a mean-field microkinetic model on rev-vdW-DF2 (worse than guessing on published processes) run on thermal ALD of Ni2Si on Ni-terminated δ-Ni2Si(100) (axes b < a < c) from Ni(iPr-amd)2, then SiH2I2, doses: 10 Pa for 2 s then 100 Pa for 10 s, with 5 s purges, iPr-amd: N,N'-diisopropylacetamidinate (remark: this model missed its lab check; growth from the precursor alone may be false; the model has no sink for the precursor's carbon, so any that stays limits growth; some by-products' volatility is assumed; saturation is unsure, as dense layers rebuild the surface; by-products leave only because the model's crowding weakens their binding; self-limited growth, off the film's composition, with solid C favoured; not yet steady) finished: net Ni growth per cycle (100 °C) = 0.15 atoms/nm², net Si growth per cycle (100 °C) = 0.30 atoms/nm²
a mean-field microkinetic model on RPBE//rev-vdW-DF2 (worse than guessing on published processes) run on thermal ALD of Ni on Ni(111) from Ni(CH2CHCH2)2, then HCOOH, doses: 10 Pa for 2 s then 100 Pa for 10 s, with 5 s purges (remark: this model missed its lab check; the model has no sink for the precursor's carbon, so any that stays limits growth; no growth of Ni, with solid C favoured; that may be false, as this functional puts deposition too far uphill) finished: net Ni growth per cycle (200 °C) = 0.00 atoms/nm²
a mean-field microkinetic model on rev-vdW-DF2 (worse than guessing on published processes) run on thermal atomic layer deposition of NiSi on Ni/Si-terminated NiSi(111) using Ni(Me-amd)2 followed by SiH3Cl, doses: 10 Pa for 2 s then 100 Pa for 10 s, with 5 s purges, Me-amd: N,N'-dimethylacetamidinate (remark: this model missed its lab check; growth from the precursor alone may be false; the precursor already loosens a ligand as it lands; the model has no sink for the precursor's carbon, so any that stays limits growth; by-products leave only because the model's crowding weakens their binding; unlimited, CVD-like growth from an endless supply of gas, off the film's composition, with solid C favoured) finished: net Ni growth per cycle (200 °C) = 3.9 atoms/nm², net Ni growth per cycle (400 °C) = 2300 atoms/nm²